Simulation summary

Within r²SCAN+U+rVV10, CsMnI2Br (I4cm) is found to have a formation enthalpy of -1.33 eV atom⁻¹. Co5Ga (C2/m) was studied in r2SCAN, where its formation enthalpy equals -0.02 eV atom⁻¹. EuB8O11(OH)4 (P21) was studied in r2SCAN, where its formation enthalpy equals -2.36 eV atom⁻¹. Fe6IrGe (P4/mmm) was studied in r2SCAN, where its formation enthalpy equals -0.07 eV atom⁻¹. Within r²SCAN+U+rVV10, MnIn2Br4 (Fddd) is found to have a formation enthalpy of -0.87 eV atom⁻¹. Within r2SCAN, CaMgO2 (Pnma) is found to have a formation enthalpy of -2.99 eV atom⁻¹. ordered TlI0.5Cl0.5 (R3m) was studied in r²SCAN+rVV10, where its formation enthalpy equals -0.92 eV atom⁻¹. Within r²SCAN+rVV10, C11H18INO (P-1) is found to have a formation enthalpy of -0.19 eV atom⁻¹.